Compound & Symmetry & Case & Theory & Remark & Result \\
\hline
HgZnTe2 & I-42d & Sb substituting for Te, 1 in 16 & vdW-DF-cx & - & ΔE$_{sub}$ 1.02 eV \\
ZrSeTe & - & sheet & r2SCAN & - & ionization potential (IP) 5.19 eV \\
tetragonal Nb$_4$CrSi$_3$ & I4/mcm & (1 0 1) slab, slab thickness = 6.6 Å & PBEsol & doubtful & calculated E$_{gap}$ 0.00 eV \\
rhombohedral CaCu$_2$Al & R3m & (11$\bar{2}$0) slab, slab thickness = 10.4 Å & r2SCAN & - & surface energy γ 1.19 J/m2 \\